With HSE06, we obtain for GaLiN2Sr (space group P21/c) a computed least direct gap of 3.06 eV and a computed band gap with spin-orbit coupling of 3.05 eV. Calculations on N2TeZr2 (space group P-3m1) (elements: metals) with r2SCAN+rVV10 (remark: another defect is cheaper) yield an energy of the cheapest swap of two unlike atoms of 10.10 eV. With the study of adsorption in HSE06+D4 (starting from r2SCAN's structures), we obtain for the (100) FeGa3O6 surface (space group P21/m) (slab: large) an adsorption energy of OH by HSE06+D4 of 2.28 eV. Calculations on the (001) Mg5PdRh2 surface (space group Immm) (slab: large) with RPBE yield an adsorption energy of CO by RPBE of -0.40 eV. Calculations on ZrFeSn (space group F-43m) with r²SCAN yield a density of 7.15 g/cm³, a cohesive energy of 4.75 eV/atom and a states at Fermi level of 0.293 per eV per atom. Calculations on the (031) Co2Ge6Ni surface (space group Immm) with PET-MAD, on structures that it relaxed and DFT didn't (remark: on (031), next to Ge and Ni) yield an energy of H2's fragments side by side by a learned potential, which relaxed the structures of 0.30 eV. Calculations on Al5CuS4Te4 (space group P1) with the study of doping limits (r2SCAN+rVV10, against HSE06's band edges) yield a p-type doping limit above the valence-band top of 0.93 eV, a n-type doping limit below the conduction-band bottom of 0.97 eV and a lower doping limit of 0.93 eV. With r²SCAN, we obtain for the (201) AsHfNaO5 surface (space group Pna21) a surface energy of 1.0 J/m². Calculations on Ti8Os4Ir8Ge3Si5 (space group R3m) with r²SCAN yield a bulk modulus of 234 GPa. Calculations on CaMgTe2 (space group R-3m) with HSE06 yield a computed band gap of 2.4 eV. Calculations on BiCa16FO31Si7 (space group Pm) with PBE0 yield a net magnetic moment of 0.0 μB per atom. Calculations on Sc3Ti5N5 (space group C2/m) with r²SCAN yield a net magnetic moment of 0.0 μB per atom.